Calculated properties

[r²SCAN] RuPtBe2 in Fm-3m: E_form = -0.53 eV atom⁻¹
[r2SCAN+rVV10] K2PbMgI6 in R3: magnetization M = 0.00 μ_B/atom
[G0W0 with spin-orbit coupling] SrCaSi in Pnma: calculated bandgap = 1.00 eV
[HSE06] Rb2HfF6 in P-3m1: calculated smallest valence-to-conduction band separation at the same k-point = 9.30 eV, volumetric mass density = 4.72 g/cc
[QSGW with the vertex] hexagonal Na3Sb in P63/mmc: quasiparticle band gap from QSGW including vertex corrections = 1.59 eV, vertex-corrected QSGW direct band gap = 1.59 eV; vs experimental value: band gap = 1.1 eV (α)
[DD-r2SCANH with spin-orbit coupling] CsTaB2O6 in Cm: calculated bandgap = 6.51 eV
[r2SCAN+rVV10] LiBaAs in P-6m2: m_e* = 0.22 m_0
[HSE06] KYTe2 in R-3m: calculated bandgap = 1.97 eV
[LDA] SrMgSi in P63/mmc: volumetric mass density = 3.16 g/cc, density of states at the Fermi level = 0.12 per eV per atom
[HSE06] CaCr2Se4 in P2/m: calculated bandgap = 1.01 eV
[r²SCAN] NaBiS2 in C2/c: optical dielectric constant = 9.39, frequency of the lowest Γ-point optical mode = 53 cm^-1, maximum zone-center phonon frequency with LO-TO splitting = 288 cm^-1, average frequency ω_avg of the polar lattice vibrations = 107 cm^-1
[r²SCAN] ordered PtHg0.5Zn0.5 in P4/mmm: volumetric mass density = 17.17 g/cc, formation energy ΔE_cp relative to the most competing phases = 49 meV/atom, atomisation energy per atom = 3.66 eV atom⁻¹, density of states at the Fermi level = 0.23 per eV per atom
[r²SCAN] TcAlGe in I4mm: volumetric mass density = 7.73 g/cc
[LDA] Sn2NbS2 in R3m: magnetization M = 0.00 μ_B/atom
[r²SCAN] SrAl2O4 in P21: volumetric mass density = 3.56 g/cc, formation energy ΔE_cp relative to the most competing phases = -7 meV/atom, atomisation energy per atom = 6.23 eV atom⁻¹
[HSE06] half-Heusler TiCoSb: calculated bandgap = 1.41 eV